Computed values

According to r²SCAN, Sn_{Ga} in orthorhombic AuAg4Ga (Amm2, #38) (on 1 of 6 sublattice sites) has a density of states within about 0.4 eV of the Fermi level of 0.263 states/eV per atom.
According to r²SCAN, Si_{Ga} (6-fold site) in orthorhombic Ca3Cu2Ga9 (Immm, #71) (doped with 5.56% silicon) has a lattice constant a of 4.250 Å, a lattice constant b of 9.588 Å, a lattice constant c of 12.46 Å, a mean distance from the doped site to its 6 nearest neighbours of 2.613 Å and a change in volume per atom of -0.007 %.
According to rev-vdW-DF2, Se substituting for N in Ge2N2O (Cmc21) (1 in 16) (remark: doubtful: it includes the strain energy of another functional's geometry) has a substitution energy of 2.62 eV.
At the OFR2 level, Ag_{Au} in AuCu I (doped with 6.25% silver) shows a density of states within about 0.4 eV of the Fermi level of 0.280 states/eV per atom.
According to HSE, CaFeO2Br (C2/m) has a largest spin moment on one atom of 4.182 μB.
According to HSE, the (11-20) surface of YHf2N3 (P-3m1) (4.9 Å film) (remark: doubtful: it includes the strain energy of another functional's geometry) has a surface energy of 2.86 J/m².
According to r²SCAN, Vac_{Si}^0 (site 2 of 3) in monoclinic Mg3GeSi4N8 (C2, #5) (32-atom supercell) has a mean outward shift of the defect site's first shell of neighbours of 0.315 Å and a largest shift of a host atom of 0.514 Å.
According to r²SCAN, a (010)-oriented surface of orthorhombic V5Mn6Si (Cmmm, #65) (18.0 Å thick film) (remark: doubtful) has a density of states within about 0.2 eV of the Fermi level of 0.472 states/eV per atom, a spin polarisation near the Fermi level of 17.49 % and a largest spin moment on one atom of 3.477 μB.